First-principles data

PBEsol gives B<sub>2</sub>Al<sub>2</sub>NAs<sub>3</sub> in C2 a formation energy from the elements of -0.22 eV atom⁻¹. r²SCAN gives ordered ScZr<sub>0.5</sub>Ti<sub>0.5</sub>Ag<sub>4</sub> in I4/mmm a mass density of 8.280 g/cm3, an average nearest-neighbor distance of 2.874 angstrom, a length of lattice vector a of 4.959 angstrom, a length of lattice vector c of 17.81 angstrom, a mean interatomic distance between titanium and its 10 nearest neighbouring atoms of 2.901 angstrom and a mean interatomic distance between zirconium and its 10 nearest neighbouring atoms of 2.912 angstrom. LDA gives MoNiCu in I4mm a mean density of states in a window of roughly ±0.2 eV centred on E<sub>F</sub> of 0.678 states/eV per atom and an average electron speed at the Fermi level of 4.468 10⁵ m/s. PBEsol predicts that HfTaNbC<sub>2</sub> in Imm2 (biaxially strained by +1% in the (001) plane) has a mean density of states in a window of roughly ±0.2 eV centred on E<sub>F</sub> of 0.321 states/eV per atom, a total energy per atom referenced to zero strain of 4.465 meV atom⁻¹ and a ⟨σ<sub>∥</sub>⟩ (tension positive) of 5.100 GPa. HSE06 predicts that NaPtPS<sub>4</sub> in I4/mcm has an atomic volume of 24.5 Å3/atom. HSE06+D3 gives PoSe<sub>2</sub> in C2/m a mass density of 6.864 g/cm3, a length of lattice vector a of 8.265 angstrom, a lattice parameter b of 4.029 angstrom, a length of lattice vector c of 5.338 angstrom and an angle between the a and c axes of the conventional cell of 92.80 °. HSE06 gives ordered CdS<sub>0.5</sub>Te<sub>0.5</sub> in Pmn2<sub>1</sub> a calculated smallest valence-to-conduction band gap at the same k-point of 1.276 eV. DSH predicts that ordered Sn<sub>0.5</sub>Ge<sub>0.5</sub>O<sub>2</sub> in I-4m2 (under 5 GPa pressure) has a calculated electronic band gap of 4.73 eV. PBEsol predicts that PbTiF<sub>6</sub> in Fm-3m has a static k value of 13.4. r²SCAN predicts that Pd<sub>3</sub>B in P6<sub>3</sub>22 has a ρ(300 K) of 11.1 μΩ cm. Experimentally, Pd3B (Pnma) has a resistivity of 10 μΩ cm (293 K). HSE06 predicts that PbGaAlSe<sub>4</sub> in P4/nbm (remark: without LO-TO splitting) has a highest optical phonon frequency at Γ of 401 cm^-1. r2SCAN+rVV10 predicts that ZnMn<sub>3</sub>Te<sub>4</sub> in R3m (remark: not the ground state; doubtful: it includes the strain energy of another functional's geometry) has a formation energy from the elements of -0.52 eV atom⁻¹.